crystal & symmetry & case & method & remark & ¹⁷⁷Hf isotropic hyperfine parameter a_iso [MHz] & axial hyperfine constant b of hafnium-177 with A∥ = a + 2b [MHz] \\
\hline
monoclinic HfO2 & P21/c & F on O's site next to interstitial F, charge -1, spin 1/2, on the O site with 3 Hf at a mean 2.08 Å, about C1 symmetry, nucleus: Hf with 6 O at 2.12 to 2.23 Å and 2 F at 2.30 to 2.65 Å, with the most spin & DD-PBE0 on HSE06 geometries & hardly checked against measurements for such a metal; the orbital term is left out, and may be large; the isotropic part lacks core polarization & -11.9 & 7.04 \\
ordered Hf0.5Zr0.5O2 & Pc & O–H defect pair (O_i–H_i), polar orthorhombic phase, Hf and Zr in alternate (001) planes, charge 0, spin 1/2, about C1 symmetry, nucleus: Hf with 7 O at 2.02 to 2.25 Å, 2.08 Å from the atom with the most spin & PBEsol on HSE06 geometries & this charge is never the stable one; the isotropic part lacks core polarization & -18.4 & -0.45 \\